DFT results

At the optB88-vdW//rev-vdW-DF2 level, the transfer of one hydrogen atom from NH<sub>3</sub>* to the surface, leaving NH<sub>2</sub>*, on Rh(111) initially covered with 1.9 Cp rings/nm² (simulation cell of 1.57 nm² in the surface plane) (remark: the same calculation in rev-vdW-DF2 missed its lab check on clean surfaces' barriers; the clean surface's cell may differ in width) shows a transition-state energy relative to that on the clean surface, both referenced to the gas phase of 0.12 eV.